First-principles data

Calculations on one Ar atom in densified form of amorphous SiO2 with r2SCAN on r2SCAN+rVV10 geometries (remark: not checked against measurements; the glass is a bond-switching model) yield a permeation energy barrier ΔE_perm (top of the easiest pathway through the glass, with the free gas as zero), median value for 5 cells of 2.48 eV and a migration barrier from the lowest-energy site to the highest saddle point on the most favorable path through the glass, median across 5 simulation cells of 2.19 eV.